Computed values

Crystal	Symmetry	Case	Theory	Remark	Result
Nb	Im-3m	Ru on Nb's site at the top of the slip by 1/2[1-11] on (110)	r2SCAN meta-GGA	-	net atomic charge of Ru from Bader analysis, site nearest the fault plane -1.48 e; d_min(Ru–X) at the site nearest the fault plane, X = any neighboring atom 2.663 angstrom; Q_Bader(Ru), far from the fault -1.48 e; Ru nearest-neighbour distance far from the fault plane 2.797 angstrom; V_rel (far from the fault) -5.7 Å³
IrSi	Pnma, No. 62	ruthenium hopping between interstitial positions, short axis b, intermediate axis a, long axis c	r2SCAN meta-GGA	-	Bader charge on Ru at the saddle point -0.54 e; μ(Ru) at the transition state 0 Bohr magnetons; relaxation volume ΔV_rel at the transition state 17.0 Å³; d_min(Ru-Si) at the TS 2.25 angstrom; d_min(Ru-Ir) at the TS 2.55 angstrom
Ru interstitial in a-SrTiO3	-	charge +1 e, most stable site in each amorphous cell, cell-averaged	r2SCAN meta-GGA	a learned potential made the glass	Ru Bader charge 0.74 e; total magnetisation 1 Bohr magnetons
clean InP(110) surface	-	Ru atom (in O3Ru; bonded to 3 O, and to In of the surface) of reacted RuO4 (split into O3Ru (on In and P) and O (on In and P)), adsorbate coverage of 0.68 per nm²	r2SCAN on r2SCAN+rVV10 geometries	other products may be lower; less sure, as electrons probably drifted into a level that the hole pulls down	net Bader charge of the core-ionized ruthenium atom, core-hole charge included 0.75 e; adsorbate Bader electron gain in the core-hole state (overstates charge transfer) 0.80